{"formula": "GaAs", "sg": "F-43m", "case": "interstitial Cu at the Ga core of the Frank partial of vacancy type, Burgers vector 1/3⟨111⟩, line along ⟨110⟩, fault plane (111), lowest core structure found, one defect per 16.0 Å of line", "xc": "r2SCAN meta-GGA", "distance from Cu to its nearest atom (at the core, charge +1) [Å]": 2.37, "Löwdin charge of Cu (at the core, charge +1) [e]": 0.83, "distance of its best site from the core's centre (charge +1) [Å]": 1.3, "excess Voronoi volume of its best site in the clean core (charge +1) [%]": 3.0}
{"formula": "InP", "sg": "F-43m", "case": "Cu on In's site at the P core of the 90° Shockley partial, Burgers vector 1/6⟨112⟩, line along ⟨110⟩, glide plane (111), core structure: glide set, with the double-period reconstruction, one defect per 16.7 Å of line", "xc": "r2SCAN meta-GGA", "distance from Cu to its nearest atom (at the core, charge -2) [Å]": 2.31, "Löwdin charge of Cu (at the core, charge -2) [e]": 0.75, "distance of its best site from the core's centre (charge -2) [Å]": 1.1, "excess Voronoi volume of its best site in the clean core (charge -2) [%]": 4.4}